We ran LDA on polar orthorhombic (Pca21) HfO2 with Ca on 3.12% of the cation sites and compensating vacancies on 1.56% of the O sites ((111) film at +1% biaxial strain, one quasi-random Hf31CaO63 cell, single domain, axis 1 the long one and 3 along the polarization as counted from fluorite) (remark: not checked against measurements) and found that its stress-form piezoelectric constant (e33) is -1.24 C m⁻², its stress-form piezoelectric constant (e31) is -1.22 C m⁻², its stress-form piezoelectric constant (e32) is -1.34 C m⁻², its stress-form piezoelectric constant (e15) is -0.17 C m⁻² and its stress-form piezoelectric constant (e24) is 0.67 C m⁻².
When the elementary step Si2H6_ad → 2 SiH3_ad on Mo(110) with an O precoverage of 8.0 × 10¹⁴ atoms/cm² (slab area 1.12 × 10⁻¹⁴ cm² per cell) is calculated with RPBE//rev-vdW-DF2 (remark: not checked against measurements; the layer rearranges into a higher form than its reference, and a lower one may exist; an adsorbate has partly split; an adsorbed state may be short-lived; it may split as it lands), the reaction energy for separately adsorbed reactants and products is -0.44 eV.
When interstitial O in amorphous In-Ga-Zn oxide (In:Ga:Zn = 3:1:2) (charge -2, as an oxide ion, with O bonded to Zn at 1.86 Å, Zn at 1.89 Å, Zn at 1.90 Å) is calculated with r2SCAN (remark: a learned potential made the glass), the largest harmonic vibrational wavenumber with only the defect atoms free to move is 608 cm^-1 and the QTAIM charge of that O atom is -1.25 e.
We ran r2SCAN + a wind-force scattering model on the exchange of a host Y atom with a neighboring Y vacancy in YSi (No. 63) (jump distance 3.54 Å, fractional displacement (0, 0.28, -0.5)) (remark: this method missed its lab check; its sign is often wrong in transition metals) and found that its K (= Z*w·ρ, j ∥ jump direction, negative along the electron flow) is -98 μΩ cm, its electron-wind coefficient K = Z*_wind ρ for current along b (negative for a push along the electron flow) is -219 μΩ cm and its wind effective valence multiplied by resistivity, K, for current flow parallel to c (negative sign for a wind force along the electron flow) is 191 μΩ cm.
We ran LAK on AgBi6S9 (C2/m) (r2SCAN structure, axes b < a < c) (remark: without dispersion, so weakly bound layers or chains may lie too far apart) and found that its constant-mean-free-path ρλ (harmonic mean over the three principal axes) is 67.0 ×10⁻¹⁶ Ω m².
When MoS2 with 4 layers stacked AbA, CaC, AcA, CaC from the bottom up (anion positions in capital letters, lowest atomic plane first) is calculated with HSE06 on r2SCAN+rVV10 geometries (remark: not checked against measurements), the absolute Γ-point VBM position (referenced to the vacuum above) is -5.782 eV, the share of the VBM partial charge density in layer 1 from the bottom is 15 %, the share of the VBM partial charge density in layer 2 from the bottom is 43 %, the share of the VBM partial charge density in layer 3 from the bottom is 34 %, the share of the VBM partial charge density in layer 4 from the bottom is 8 % and the K-point conduction-band minimum (CBM) measured from the upper-surface vacuum level is -4.215 eV.
We ran harmonic transition-state theory on r2SCAN+rVV10//rev-vdW-DF2 on the formation of Mo(NH)(CO)2* and H* from Mo(NH2)(CO)2* on the Mo/N-terminated β-Mo2N(001) slab (remark: the same calculation in rev-vdW-DF2 missed its lab check on barriers) and found that its log10 kb (s⁻¹ per site, unit coverages) at 300 °C is -0.2.
We ran r2SCAN + Landauer transport on fcc Cu Σ5 (310)[001] symmetric tilt grain boundary with W segregant (solute in place of Cu, solute density per area 2.47 nm⁻²) (remark: this method missed its lab check on pure metals' clean boundaries; may not be converged) and found that its excess specific resistance relative to the clean boundary is 0.489 fΩ m², its specific resistance is 0.641 fΩ m², its average electron reflection coefficient is 42.3 % and its G/A (Landauer) is 0.6604 ×10¹⁵ S/m².
When an O atom (bonded to 1 In, 2 Ga and 1 Zn at 1.84 to 2.36 Å) in amorphous In-Ga-Zn oxide (In:Ga:Zn = 1:3:6) (defect-free, quenched sample 2) is calculated with r2SCAN with semicore states (remark: such values missed their lab check; a learned potential made the glass), the ¹⁷O quadrupole coupling constant (C_Q) is 3.38 MHz.
When the gas-phase ligand exchange Rh(acac)(cod) + AlH3 → RhH(cod) + AlH2(acac) (acac: acetylacetonate, cod: 1,5-cyclooctadiene) is calculated with ωB97X-D3(BJ), the TS entropy at 298 K and 1 bar relative to separated reactants (singlet pathway, step 2 of 2) is -148.3 J/(mol K) and the ΔZPVE (TS minus isolated reactants, singlet PES, step 2 of 2) is 10.4 kJ/mol.
When H-H bond scission in adsorbed H2 to give 2 H* on Ir(111) precovered by 13.6 F nm⁻² (slab area 1.03 × 10⁻¹⁴ cm² per cell) is calculated with rev-vdW-DF2 (remark: not checked against measurements), the reaction energy for separately adsorbed reactants and products is -0.06 eV.
We ran ωB97M-V//r2SCAN+rVV10 on the reaction O-H* + MoO2Cl2 → O-MoO2Cl* + HCl at a full inhibitor layer of trimethoxy(propyl)silane (bound by Si(nPr)(OMe)3 + H* → SiC5H13O2* + CH4O; 2.0 per nm²), less one molecule per cell, on OH-terminated amorphous TiO2 (4.1 OH nm⁻²) (1.46 nm² of surface per supercell) (remark: not checked against measurements; one patch of a glass that a learned potential made) and found that its apparent activation energy relative to the separated reactants is -0.14 eV, its energy barrier with respect to the adsorbed state is 1.17 eV, its ETS(inhibited) − ETS(uninhibited), each at its best site is 0.64 eV, its energy change of reaction from isolated reactants to adsorbed products is -0.58 eV and its ΔE, separated reactants → separated products is -0.16 eV.
We ran RPBE-D3(0) on r2SCAN+rVV10 geometries on one NH3 molecule on free-standing monolayer h-BN with a triangular nine-atom hole (six B and three N) whose 9 rim atoms each carry one H (remark: r2SCAN+rVV10 missed its lab check on the few such cases measured) and found that its Ead at the equilibrium physisorption distance (negative means bound) is -0.420 eV.
We ran r2SCAN+rVV10 on the reaction C4H9S* → C4H8 + SH* at a full inhibitor layer of butanethiol (bound by BuSH → C4H9S* + ½ H2; 5.7 per nm²) on bare Ru(0001) (1.57 nm² cell) (remark: this method missed its lab check on layers' densities and losses; a lower path may exist) and found that its energy barrier is 1.74 eV.
We ran ωB97M-V/SMD//B3LYP-D4 on IM2 along the aqueous-phase pathway for Si–N bond breaking by the OH⁻ anion in the Si(NH2)F2-NHSiH3 cluster model of silicon nitride (3 further explicit waters, etchant at 1 mol/L, associative path; at this point: adduct) and found that its Wiberg bond order between the central Si and the leaving N is 0.39, its IAO atomic charge at the Si centre is 1.89 e, its IAO atomic charge on the departing N atom is -0.96 e and its Wiberg bond index of the newly formed Si–O bond is 0.77.
We ran PBEsol on the band of the Si-N stretch of NH2 bonded to Si (mixed with the motion of the slab's own bonds; 2 modes per cell) at the reacting site before the step N-H* + SiMe2(NMe2)2 → N-SiMe(NMe2)2* + CH4 on β-Si3N4(0001) (NH2: 6.0 nm⁻², NH: 6.0 nm⁻²) (computational cell 1.5 nm² in area) and found that its average length of the stretching bonds is 1.732 Å.
When gaseous TiBr (name: titanium monobromide) is calculated with binary-encounter-Bethe (BEB) theory on Hartree-Fock orbitals with an ωB97M-V threshold (remark: not checked against measurements; Hartree-Fock's electronic state may differ from DFT's), the electron-impact TICS at 50 eV is 8.64 Å², the electron-impact TICS at 70 eV is 8.55 Å², the electron-impact TICS at 100 eV is 7.94 Å², the electron-impact TICS at 200 eV is 6.00 Å², the electron-impact TICS at 500 eV is 3.43 Å² and the electron-impact TICS at 1000 eV is 2.06 Å².
When the reaction O-H* + HfCl4 → O-HfCl3* + HCl at a full inhibitor layer of 2,2,6,6-tetramethyl-3,5-heptanedione (enol) (bound by Hthd + OH* → C11H19O2* + H2O; 1.7 per nm²), less one molecule per cell, on OH-terminated amorphous HfO2 (6.7 OH nm⁻²) (1.19 nm² of surface per supercell) is calculated with r2SCAN+rVV10 (remark: not checked against measurements; an unconfirmed saddle; one patch of a glass that a learned potential made), the apparent activation energy relative to the separated reactants is -1.90 eV, the energy barrier with respect to the adsorbed state is 0.77 eV and the ETS(inhibited) − ETS(uninhibited), each at its best site is -0.25 eV.
We ran PBE0-D3(BJ) on r2SCAN+rVV10 geometries on the reaction Si-Si + NH3 → Si-NH2 + H-Si of one molecule with one Si-Si bond in a-SiOₓ (x = 1.5, Si44O66 model) (at one 2.34 Å bond picked as typical, with the attacked Si bonded to 2 O and 2 Si, and the leaving Si to 4 Si at angles of 96°, 97° and 104° to the bond) (remark: barely checked against measurements; the glass is a bond-switching model; probably about 0.2 eV too low, to judge by coupled cluster on molecules; the highest of 2 saddles) and found that its energy of the transition state with respect to the separated reactants (free molecule and glass) is 2.54 eV.
When a nearest-neighbor Li_Al–O_N pair in AlN (ground-state configuration in each charge state) is calculated with HSE06 (remark: the spin is unsure; not checked against measurements), the P_min (q = +1, EF at VBM), lowest principal value of the elastic dipole tensor Pij (P > 0 for expansion) is -0.7 eV, the median eigenvalue of Pij for q = +1 and EF = Ev (positive = lattice expansion) is 2.9 eV and the largest elastic dipole eigenvalue at charge +1, Fermi energy at the valence-band maximum (positive if the lattice expands) is 8.0 eV.
When the Al(C2H5)3 + RuCl2(CO)3 → Al(C2H5)3Cl + RuCl(CO)3 reaction with all species adsorbed on Al-terminated RuAl(100) is calculated with harmonic transition-state theory on r2SCAN+rVV10//rev-vdW-DF2 (remark: the same calculation in rev-vdW-DF2 missed its lab check on barriers; only an estimate, as no saddle converged), the log10 of the forward rate coefficient in s⁻¹ per surface site at 200 °C, for unit coverages of the reactants is 9.3, the log10 of the forward rate coefficient in s⁻¹ per surface site at 300 °C, for unit coverages of the reactants is 9.8 and the log10 of the forward rate coefficient in s⁻¹ per surface site at 400 °C, for unit coverages of the reactants is 10.2.
When the gas-phase protolysis Ir(EtCp)(chd) + HCOOH → Ir(HCOO)(chd) + EtCpH (EtCpH: 1-ethylcyclopentadiene, chd: 1,3-cyclohexadiene) is calculated with PW6B95-D3(BJ)//ωB97X-D3(BJ) (remark: the same calculation in ωB97M-V missed its lab check on transition metals' reaction enthalpies), the enthalpy change of the reaction at 298 K is 124.6 kJ/mol.
When solid Sc(C5Me5)2(allyl) (molecular crystal, space group I-4, 4 formula units per primitive cell, hypothetical packing copied from the Lu analogue) is calculated with rev-vdW-DF2, the average length of the Sc–C bonds is 2.518 Å, the closest intermolecular C···H contact is 2.54 Å, the shortest intermolecular C···C distance is 3.33 Å and the shortest intermolecular H···H distance is 2.28 Å.
We ran B2GP-PLYP-D3(BJ)//ωB97X-D3(BJ) on gaseous MoSCl⁻ (quintet, anion of: chlorosulfidomolybdenum) and found that its electronic energy of the S = 1 state relative to the S = 2 state is 0.15 eV.